{"compound": "Si0.5Ge0.5(100), with OH on each dimer's Si and H on its Ge, on alternate sides of the row", "system": "surface Ge atom (bonded to H, Si and Ge, and to Si of the adsorbate; 1.5 Å below the adsorbate-free surface's top heavy atom) beside reacted SiH2I2 (split into H2ISi (on Ge) and I (on Si)), coverage 0.82 per nm²", "method": "r2SCAN+rVV10", "remark": "one random arrangement of the alloy; other products may be lower", "Ge–H bond length [angstrom]": 1.56, "Ge–Si bond length [angstrom]": 2.39, "Ge-Ge bond distance [angstrom]": 2.46, "Ge(surface)-Si(adsorbate) bond distance [angstrom]": 2.38}